| Formula | Symmetry | Theory | Excess of the least direct gap over the band gap by DD-r2SCANH [eV] |
|---|---|---|---|
| C40 CrSi2 | P6222 | DD-r2SCANH | 0.23 |
| rhombohedral perovskite potassium metaniobate | - | DD-r2SCANH with spin-orbit coupling | 0.91 |
| h-boron nitride | - | DD-r2SCANH | 0.51 |
| LaPaO4 | I4_1/amd | DD-r2SCANH with spin-orbit coupling | 0.04 |
| YAl3N4 | P6_3mc | DD-r2SCANH with spin-orbit coupling | 0.21 |
| LiGa2AsTe2 | I-4m2 | DD-r2SCANH with spin-orbit coupling | 0.00 |
| Cu2CdGeSe2S2 | C2 | DD-r2SCANH with spin-orbit coupling | 0.00 |
| tellurium disulfide | R-3m | DD-r2SCANH with spin-orbit coupling | 0.13 |
| aluminium arsenide | P4_2/mnm | DD-r2SCANH with spin-orbit coupling | 0.16 |
| As4S3 | R3m | DD-r2SCANH with spin-orbit coupling | 0.45 |
| MgZrSb2O8 | Immm | DD-r2SCANH with spin-orbit coupling | 0.00 |
| KTaS2 | P6_3/mmc | DD-r2SCANH with spin-orbit coupling | 0.23 |
| CdAl2GeP4 | I-42m | DD-r2SCANH with spin-orbit coupling | 0.44 |
| CsSnH3 | R3m | DD-r2SCANH with spin-orbit coupling | 0.00 |
| Sc2TiO5 | Cmc2_1 | DD-r2SCANH | 0.04 |
| ordered WTe0.5S1.5 | R3m | DD-r2SCANH with spin-orbit coupling | 0.28 |
| CaCo2O4 | P2_1/m | DD-r2SCANH | 0.06 |
| KTaO3 | Fd-3m | DD-r2SCANH with spin-orbit coupling | 0.20 |
| sodium vanadium trioxide | Cc | DD-r2SCANH | 0.05 |
| CuInGaPSe2 | Imm2 | DD-r2SCANH with spin-orbit coupling | 0.00 |
| Cs2PbSi | I-42d | DD-r2SCANH with spin-orbit coupling | 0.00 |
| Mg2ScNbO6 | R3 | DD-r2SCANH with spin-orbit coupling | 0.15 |
| ordered Rb0.25K0.75HgSbTe2.5Se0.5 | Pm | DD-r2SCANH with spin-orbit coupling | 0.00 |
| ordered Mg0.5Zn0.5S | P-4m2 | DD-r2SCANH with spin-orbit coupling | 0.00 |